Simulation summary

1. Ca2LaSc in P4mm, #99: r2SCAN CIELAB lightness L* 84, a* (CIELAB colour) -1, b* value 5, chroma (C*ab) 5
2. Pd2RhSe4 in P-1, #2: r2SCAN palladium 4d density of states at the Fermi energy per eV per palladium atom 0.47, rhodium 4d density of states at the Fermi energy per eV per rhodium atom 0.52, selenium 4p density of states at the Fermi energy per eV per selenium atom 0.44